Rh(111) (clean surface), surface Rh atom (bonded to 9 Rh, and to F of the adsorbate; 0.1 Å above the adsorbate-free surface's top heavy atom; one of 4 alike) beside intact adsorbed MoF6, at a coverage of 1.01/nm² by PBEsol ΔSCF on r2SCAN+rVV10 geometries (remark: its lab check passed, but had no case like this) → E_B(Rh 3d5/2) (E_F = 0, calibrated to one experimental line) 306.92 eV, rhodium 3d5/2 core-electron binding energy shift (ΔCEBE) from the same level in the substrate -0.30 eV